| formula | symmetry | theory | result |
|---|---|---|---|
| RbHgRhF6 | P312 | HSE06 | calculated energy band gap 3.55 eV |
| BiSb9 | Cm | r2SCAN+rVV10 | atomic volume 31.2 Å3/atom |
| BaSrCaMg | P4mm | r²SCAN | principal EFG component Vzz at the Mg site 0.11 ×10²¹ V/m²; EFG asymmetry parameter η at the Mg site 0.00; absolute value of the nuclear quadrupole coupling constant of magnesium 0.531 MHz; highest NQR transition frequency for Mg 0.159 MHz |
| SrNiSn2 | R-3m | r²SCAN | 4d-projected local density of states at the Fermi level per eV per strontium atom 0.35; 3d-projected local density of states at the Fermi level per eV per nickel atom 0.34; 5s-projected local density of states at the Fermi level per eV per tin atom 0.016; 5p-projected local density of states at the Fermi level per eV per tin atom 0.29 |